Computed values

a regular C-C bond with added N near the interface of SiO2 on the polar faces of 4H-SiC (model 4), 1.1 Å into the 4H-SiC from interface 1, the Si face, (0001), of 4H-SiC against SiO2
functional: r2SCAN
remark: one site in one model; the passivant doesn't stay bonded at the defect; the defect moves or rebonds away from this site; includes a wider rearrangement of the stack; the same calculation in HSE06 missed its lab check
E(+1/0) − EV in terms of the 4H-SiC valence band edge: 1.12 eV
E(0/-1) − EV in terms of the 4H-SiC valence band edge: 2.33 eV